Calculated properties

Ta-doped Σ11 (332)[1-10] symmetric tilt grain boundary in fcc Cu, most favorable segregation site, 1 solute per 1.20 nm² by DFT (r2SCAN) -> shortest Ta–Cu interatomic distance involving the solute 2.56 Å, Bader charge of the Ta solute 1.21 e, V_Voronoi of the Ta solute 13.7 Å3